Calculations on BiSbSnZn (R3m, #160) with r2SCAN+rVV10, calibrated yield a ¹¹⁹Sn isomer shift of 2.19 mm/s.
Calculations on BrSe4Sn4 (I4/m, #87) (element: Sn) with r2SCAN+rVV10, calibrated yield a ¹¹⁹Sn isomer shift of 3.43 mm/s.